Formula	Case	Method	Shortest C–H distance [angstrom]	R_C–O [angstrom]
gaseous OCH3⁺	singlet, rearranged, cation of: methoxy radical	ωB97X-D3(BJ)	1.091	1.245